Calculated properties

## a-InGaO (In:Ga = 3:1), H atom (of a hydroxyl; nearest O at 1.027 and 1.47 Å; its O has In at 2.23 Å (which has 6 O), In at 2.24 Å (5 O), In at 2.35 Å (6 O)) at interstitial H (charge -1; as a hydroxyl; nearest metals In at 2.3 Å, In at 2.4 Å, In at 2.7 Å, In at 2.9 Å and In at 2.9 Å)
LAK on r2SCAN geometries results
remark: such values missed their lab check, which had only other elements; a learned potential made the glass; metals trap two of the electrons, and in HSE06 such forms are almost never as stable as charge +1
quadrupole coupling C_Q of ²H: 0.128 MHz
field-gradient asymmetry η: 0.17